Simulation summary

Task: estimate the r2SCAN+rVV10 result for the band of the antisymmetric C-H stretch of CH3 bonded to Si (4 modes per cell) at the reacting site after the step O-H* + SiMe3(NEt2) → O-SiMe2(NEt2)* + CH4 on α-cristobalite SiO2(101) surface with 4.9 single silanol groups per nm² (A_cell = 1.6 nm²) (remark: not checked against measurements; the product may have lower forms).
Answer: absolute IR intensity A per cell (E-field perpendicular to the surface) 11 km/mol